According to optB88-vdW//rev-vdW-DF2, an N,N'-dimethylacetamidinate (Me-amd) adlayer on Co/Si-terminated CoSi(100) (1.17 nm² cell, Me-amd: N,N'-dimethylacetamidinate) (remark: not checked against measurements) has an E_f/adsorbate (mean) at 0.9 per nm², gas references CH4, NH3 and H2 of 2.27 eV, an E_f/adsorbate (mean) at 1.7 per nm², gas references CH4, NH3 and H2 of 2.27 eV, an E_f/adsorbate (mean) at 2.6 per nm², gas references CH4, NH3 and H2 of 2.27 eV and an E_f/adsorbate (mean) at 3.4 per nm², gas references CH4, NH3 and H2 of 2.62 eV.
At the r2SCAN+rVV10//rev-vdW-DF2 level, an adlayer of atomic I on Al-terminated Ni2Al3(10-11) (1.21 nm² cell) (remark: not checked against measurements) shows an average formation energy per adsorbate at a coverage of 0.8 nm⁻², relative to gas-phase I2 of -2.40 eV, an average formation energy per adsorbate at a coverage of 1.7 nm⁻², relative to gas-phase I2 of -2.42 eV, an average formation energy per adsorbate at a coverage of 2.5 nm⁻², relative to gas-phase I2 of -2.33 eV, an average formation energy per adsorbate at a coverage of 3.3 nm⁻², relative to gas-phase I2 of -2.29 eV, an average formation energy per adsorbate at a coverage of 4.1 nm⁻², relative to gas-phase I2 of -2.22 eV and an average formation energy per adsorbate at a coverage of 5.0 nm⁻², relative to gas-phase I2 of -2.12 eV.
At the optB88-vdW//rev-vdW-DF2 level, an adsorbed CH3C layer on N-terminated ε-phase TaN(10-11) (lateral cell area: 1.12 nm²) (remark: not checked against measurements) shows a mean formation energy per adsorbate at 0.9 per nm², against CH4(g) and H2(g) of 0.76 eV, a mean formation energy per adsorbate at 3.6 per nm², against CH4(g) and H2(g) of 0.78 eV, a mean formation energy per adsorbate at 5.4 per nm², against CH4(g) and H2(g) of 1.45 eV, a mean formation energy per adsorbate at 6.3 per nm², against CH4(g) and H2(g) of 1.68 eV and a mean formation energy per adsorbate at 7.1 per nm², against CH4(g) and H2(g) of 1.85 eV.
At the RPBE//rev-vdW-DF2 level, N(CH3)2-covered Si-terminated NiSi2(111) (lateral cell area: 1.15 nm²) (remark: not checked against measurements; the surface itself rearranges; a forced packing, past saturation) shows an E_f/adsorbate (mean) at 6.9 per nm², gas references CH4, NH3 and H2 of 3.82 eV.
At the rev-vdW-DF2 level, a layer of atomically adsorbed fluorine on the (131) face of C54 TiSi2 terminated by Si and Ti (indexed with a < b < c) (lateral cell area: 1.11 nm²) (remark: not checked against measurements; the surface itself rearranges; lies above a mixture of thinner and denser layers in rev-vdW-DF2) shows an average formation energy per adsorbate at a coverage of 14.5 nm⁻², relative to gas-phase F2 of -3.78 eV.
At the rev-vdW-DF2 level, a C5H5 adsorbate layer on CoSi2(110) terminated by both Co and Si (lateral cell area: 1.21 nm²) (remark: not checked against measurements) shows a mean formation energy per adsorbate at 0.8 per nm², against CH4(g) and H2(g) of 4.89 eV, a mean formation energy per adsorbate at 1.6 per nm², against CH4(g) and H2(g) of 5.03 eV, a mean formation energy per adsorbate at 2.5 per nm², against CH4(g) and H2(g) of 5.05 eV, a mean formation energy per adsorbate at 3.3 per nm², against CH4(g) and H2(g) of 5.23 eV and a mean formation energy per adsorbate at 4.1 per nm², against CH4(g) and H2(g) of 5.64 eV.
At the rev-vdW-DF2 level, an adlayer of atomic C on Si-terminated PtSi(011) (axes b < a < c) (1.58 nm² cell) (remark: not checked against measurements; the surface itself rearranges) shows a mean formation energy per adsorbate at 10.1 per nm², against CH4(g) and H2(g) of 3.26 eV.
According to r2SCAN+rVV10//rev-vdW-DF2, OH overlayer on θ-CuAl2(001) with Al termination (lateral cell area: 1.46 nm²) (remark: not checked against measurements; the surface itself rearranges; lies above a mixture of thinner and denser layers in rev-vdW-DF2) has a mean formation energy per adsorbate at 5.5 per nm², against H2O(g) and H2(g) of -1.63 eV and a mean formation energy per adsorbate at 8.2 per nm², against H2O(g) and H2(g) of -1.68 eV.